{"formula": "ZrO2 in the polar orthorhombic Pca2_1 phase", "case": "(111)-oriented film, -3% biaxial strain", "xc": "LDA", "remark": "not checked against measurements", "average clamped static dielectric constant": 23.4, "ε_zz^S (static, z along the film normal)": 24.8, "direction-averaged optical permittivity": 5.52, "static relative permittivity ε_r along the long axis a at constant strain": 19.8, "b-axis static k value at fixed strain": 24.4, "low-frequency dielectric constant along [001], the polar axis, at constant strain": 26.0}
{"formula": "polar orthorhombic (Pca21) HfO2 with Y on 12.5% of the cation sites and compensating vacancies on 3.12% of the O sites, with the dopants clustered on neighbouring sites", "case": "stress-free, Hf28Y4O62 cell", "xc": "HSE06", "average clamped static dielectric constant": 24.4, "static relative permittivity ε_r along the long axis a at constant strain": 20.1, "b-axis static k value at fixed strain": 23.4, "low-frequency dielectric constant along [001], the polar axis, at constant strain": 29.7}
{"formula": "(Gd,Si):HfO2, tetragonal P42/nmc, 12.5% Gd plus 6.25% Si cation-site substitution with compensating vacancies on 3.12% of O sites", "case": "zero stress, one Hf26Gd4Si2O62 special quasirandom structure (SQS)", "xc": "PBEsol", "remark": "the same calculation in r2SCAN+rVV10 missed its lab check; the tetragonal cell is distorted, and is tetragonal only on average", "average clamped static dielectric constant": 26.2, "smallest principal value of ε_r^S (static)": 22.1, "middle principal static relative permittivity at fixed strain": 27.4, "largest principal static dielectric constant at fixed strain": 29.2}
{"formula": "P21/c ZrO2 with 3.12% of the cations replaced by Mg, charge-balanced by O vacancies at 1.56% site concentration", "case": "coherent with the (111) plane of the polar phase at -1% biaxial strain, in its own most stable orientation, one SQS supercell (Zr31MgO63)", "xc": "r²SCAN+rVV10", "remark": "not checked against measurements; the monoclinic phase is strongly distorted", "average clamped static dielectric constant": 25.5, "clamped out-of-plane static permittivity, long axis ≈55° and twofold axis ≈55° from the film normal, normal within its acute angle": 24.1, "direction-averaged optical permittivity": 4.83, "smallest principal value of ε_r^S (static)": 17.7, "middle principal static relative permittivity at fixed strain": 24.8, "largest principal static dielectric constant at fixed strain": 34.0}
{"formula": "polar Pca2₁ phase of ZrO2 with 6.25 cat.% Ti", "case": "(111) thin film under -1% biaxial strain, one quasirandom Zr30Ti2O64 supercell", "xc": "r2SCAN", "remark": "not checked against measurements", "average clamped static dielectric constant": 27.4, "ε_zz^S (static, z along the film normal)": 27.9, "direction-averaged optical permittivity": 5.15, "static relative permittivity ε_r along the long axis a at constant strain": 22.9, "b-axis static k value at fixed strain": 29.4, "low-frequency dielectric constant along [001], the polar axis, at constant strain": 29.8}
{"formula": "Ce-substituted Hf0.5Zr0.5O2 (monoclinic, P21/c) with a Ce cation fraction of 6.25%", "case": "coherent with the (001) plane of the polar phase at +3% biaxial strain, in its own most stable orientation, one SQS supercell (Hf15Zr15Ce2O64)", "xc": "r²SCAN+rVV10", "remark": "not checked against measurements", "average clamped static dielectric constant": 19.8, "static relative permittivity perpendicular to the film, strain fixed, long and twofold axes in-plane": 21.8, "direction-averaged optical permittivity": 4.83, "smallest principal value of ε_r^S (static)": 16.9, "middle principal static relative permittivity at fixed strain": 20.6, "largest principal static dielectric constant at fixed strain": 21.9}
{"formula": "tetragonal (P42/nmc) Hf0.5Zr0.5O2 with Y on 6.25% of the cation sites and compensating vacancies on 1.56% of the O sites", "case": "clamped to the polar phase's (001) plane at -3% biaxial strain, in its own lowest orientation, one quasi-random Hf15Zr15Y2O63 cell", "xc": "PBEsol", "remark": "the same calculation in r2SCAN+rVV10 missed its lab check", "average clamped static dielectric constant": 40.1, "out-of-plane static dielectric constant at fixed strain, with the fourfold axis along the film normal": 20.7, "smallest principal value of ε_r^S (static)": 20.7, "middle principal static relative permittivity at fixed strain": 44.9, "largest principal static dielectric constant at fixed strain": 54.8}
{"formula": "monoclinic (P21/c) Hf0.5Zr0.5O2 with La on 12.5% of the cation sites and Ta on 12.5% of the cation sites", "case": "stress-free, one quasi-random Hf12Zr12La4Ta4O64 cell", "xc": "HSE06", "average clamped static dielectric constant": 23.2, "smallest principal value of ε_r^S (static)": 17.5, "middle principal static relative permittivity at fixed strain": 22.5, "largest principal static dielectric constant at fixed strain": 29.6}
{"formula": "periodic (101) heterostructure of rutile-structured TiO2 and SnO2", "case": "P21/c, 2:1 cation planes per period, zero-stress geometry, ideal rutile frame, monodomain, fixed strain, 0 K", "xc": "r²SCAN+rVV10 with PBEsol's Born charges and ε∞", "remark": "this method missed its lab check; the rutile cell can't hold a distortion that may lower it; undoped rutile TiO2 comes out much too soft", "isotropic average of the static dielectric tensor": 40.7, "out-of-plane static relative permittivity": 30.7, "static dielectric constant along a": 37.6, "static relative permittivity along the b axis": 51.8, "static permittivity ε_c": 32.7}
{"formula": "P21/c Hf0.5Zr0.5O2 with 3.12% of the cations replaced by Ca, charge-balanced by O vacancies at 1.56% site concentration", "case": "coherent with the (001) plane of the polar phase at +3% biaxial strain, in its own most stable orientation, one SQS supercell (Zr16Hf15CaO63)", "xc": "r²SCAN+rVV10", "remark": "not checked against measurements", "average clamped static dielectric constant": 18.7, "static relative permittivity perpendicular to the film, strain fixed, long and twofold axes in-plane": 20.5, "direction-averaged optical permittivity": 4.65, "smallest principal value of ε_r^S (static)": 16.0, "middle principal static relative permittivity at fixed strain": 19.7, "largest principal static dielectric constant at fixed strain": 20.6}
{"formula": "anatase TiO2 co-doped with 1 In and 1 V on Ti sites per 8 formula units", "case": "lowest arrangement found, stress-free, space group Cmm2, the ideal anatase cell's axes a ≤ b, single domain at 0 K and fixed strain", "xc": "PBEsol", "remark": "the same calculation in r2SCAN+rVV10 missed its lab check; the cell is polar, so this may be a frozen ferroelectric's response", "isotropic average of the static dielectric tensor": 64.7, "static dielectric constant along a": 127, "static relative permittivity along the b axis": 46.2, "static permittivity ε_c": 20.5}
{"formula": "polar Pca2₁ phase of Hf0.5Zr0.5O2 with 12.5 cat.% Sm and compensating vacancies on 3.12% of O sites", "case": "zero stress, one Hf14Zr14Sm4O62 special quasirandom structure (SQS)", "xc": "HSE06", "remark": "the polar phase is strongly distorted", "average clamped static dielectric constant": 27.0, "static relative permittivity ε_r along the long axis a at constant strain": 21.6, "b-axis static k value at fixed strain": 27.9, "low-frequency dielectric constant along [001], the polar axis, at constant strain": 31.6}
{"formula": "P21/c Hf0.5Zr0.5O2 with 18.8% of the cations replaced by Sm, charge-balanced by O vacancies at 4.69% site concentration", "case": "zero stress, one Hf13Zr13Sm6O61 special quasirandom structure (SQS)", "xc": "LDA", "average clamped static dielectric constant": 18.0, "smallest principal value of ε_r^S (static)": 15.9, "middle principal static relative permittivity at fixed strain": 18.6, "largest principal static dielectric constant at fixed strain": 19.6}
{"formula": "lanthanum-doped tetragonal ZrO2 (space group P42/nmc) with La on 6.25% of its cation sites and compensating vacancies on 1.56% of its O sites", "case": "coherent with the (001) plane of the polar phase at 0% biaxial strain, in its own most stable orientation, one SQS supercell (Zr30La2O63)", "xc": "LDA", "remark": "the same calculation in r2SCAN+rVV10 missed its lab check; functionals disagree widely", "average clamped static dielectric constant": 46.4, "static ε_zz at fixed strain, z along the film normal and the fourfold axis normal to z": 59.7, "smallest principal value of ε_r^S (static)": 21.8, "middle principal static relative permittivity at fixed strain": 54.1, "largest principal static dielectric constant at fixed strain": 63.1}
{"formula": "tetragonal (P42/nmc) Hf0.5Zr0.5O2 with Mg on 6.25% of the cation sites and compensating vacancies on 3.12% of the O sites", "case": "clamped to the polar phase's (001) plane at +2% biaxial strain, in its own lowest orientation, one quasi-random Hf15Zr15Mg2O62 cell", "xc": "LDA", "remark": "the same calculation in r2SCAN+rVV10 missed its lab check; the tetragonal cell is distorted, and is tetragonal only on average", "average clamped static dielectric constant": 34.3, "static ε_zz at fixed strain, z along the film normal and the fourfold axis normal to z": 35.3, "smallest principal value of ε_r^S (static)": 21.2, "middle principal static relative permittivity at fixed strain": 35.3, "largest principal static dielectric constant at fixed strain": 46.5}
{"formula": "tetragonal P42/nmc phase of Hf0.25Zr0.75O2 with 6.25% of the O sublattice left vacant without charge compensation", "case": "zero stress, one Zr24Hf8O60 special quasirandom structure (SQS)", "xc": "LDA", "remark": "the same calculation in r2SCAN+rVV10 missed its lab check", "average clamped static dielectric constant": 45.1, "smallest principal value of ε_r^S (static)": 21.0, "middle principal static relative permittivity at fixed strain": 55.1, "largest principal static dielectric constant at fixed strain": 59.3}